Computed values

Q: What does PBEsol give for ordered PdGe₀.₅Si₀.₅ [P2₁/m, monoclinic] (biaxially strained by +1.2% in the (001) plane)?
A: The density of states within about 0.2 eV of the Fermi energy is 0.243 states/eV per atom, the energy relative to the unstrained structure is 2.771 meV per atom and the average in-plane stress (σxx + σyy)/2 (tensile > 0) is 2.478 GPa.